Simulation summary

At the r2SCAN meta-GGA level, W4PtGaS8 (F-43m) (remark: doubtful: the average over energy may be far from the value at the Fermi level itself, and can even change the other way) shows a density of states within about 0.4 eV of the Fermi level of 0.429 states/eV per atom.